Computed values

[PBEsol] ordered In0.5Al0.5S [C2/c], lattice fixed to that of InAlSe2: mean distance to the nearest neighbour = 2.461 Å, mean distance from the S site to its 2 nearest neighbours = 2.295 Å
[r2SCAN+D3(BJ)] InS (indium monosulfide) [R3m], lattice fixed to that of InSe: mean distance to the nearest neighbour = 2.565 Å, mean distance from the S site to its 3 nearest neighbours = 2.565 Å
[r²SCAN] GaP (gallium phosphide) [Pa-3], lattice fixed to that of GaAs: mean distance to the nearest neighbour = 2.348 Å, mean distance from the P site to its 4 nearest neighbours = 2.479 Å
[r²SCAN] Pd-Ni-In compound Pd2NiIn4 [R-3m], lattice fixed to that of Pd2NiSn4: mean distance to the nearest neighbour = 2.638 Å, mean distance from the In site to its first shell of neighbours = 2.814 Å